[vdW-DF3-opt1] ScZnCoGa (F-43m, no. 216) (remark: without LO-TO splitting): highest zone-center phonon frequency = 274 cm-1
[GGA-PBEsol] GaPSSe3 (P1) (remark: without LO-TO splitting): highest zone-center phonon frequency = 501 cm-1
[PET-OMat-S (machine-learned potential)] IrRhCdPb (F-43m, no. 216) (remark: without LO-TO splitting): highest zone-center phonon frequency = 149 cm-1
[r²SCAN] PtAg3 (Pm-3m), -1% uniaxial strain along [001] (remark: without LO-TO splitting): highest zone-center phonon frequency = 179 cm-1